Simulation summary

compound  symmetry  theory  bulk modulus [GPa]
BeNi₂Si  P4/mmm, #123  PET-OMat-S (machine-learned potential)  186